When Mo2SSe2Te (P3m1, #156) (ordering with P3m1 symmetry, 27% of pairs unlike) is calculated with DFT (LDA) (remark: doubtful: it includes the strain energy of another functional's geometry), the energy per atom referenced to the P3m1-ordered phase with 8% unlike pairs is 3.063 meV/atom.